First-principles data

crystal	space group	case	theory	remark	result	experiment
B1 AlN	-	Pd_Al defect, 1 in 27	HSE06	-	calculated largest spacing between adjacent energy levels near the Fermi level 2.504 eV; net magnetic moment of the simulation cell (spin only) 1 Bohr magnetons; maximum local spin moment 0.551 Bohr magnetons	undoped AlN (2H, P63mc): band gap = 6.2 eV (direct)
Al2MnGe	-	thin (001)-oriented layer, about 8 Å thick (on the ordered crystal's own axes), with Tl for the outermost Al	LDA	-	work function φ 4.1 eV	-
tetragonal V3P	No. 82	C_i× defect, 32-atom cell	r2SCAN+D3(BJ)-ATM	-	average DOS within approximately ±0.4 eV of the Fermi level 0.748 states/eV per atom	-
triclinic Al3In3P5As	No. 1	Pb_In defect (site 2 of 3), 1 in 6	TM	doubtful: it includes the strain energy of another functional's geometry	substitution energy E_sub 1.6 eV	-
FeCoSi	P-3m1	-	r²SCAN	-	average DOS within approximately ±0.4 eV of the Fermi level 0.293 states/eV per atom; near-EF spin polarization 47.17 %; maximum local spin moment 2.944 Bohr magnetons	-
trigonal Sn2Zr2S3Se5	No. 156	Sn_Se× defect (site 5 of 5), 36-atom cell, from the pure elements	HSE06	doubtful: it includes the strain energy of another functional's geometry	formation enthalpy 4.0 eV	-
monoclinic VAgBaTe3	No. 11	(010) slab, 8.5 Å film	MS1	-	maximum local spin moment 2.403 Bohr magnetons	-
orthorhombic SnGeO4	No. 47	(100) slab, 7.6 Å film	HSE06	-	specific surface energy 1.9 J m⁻²	-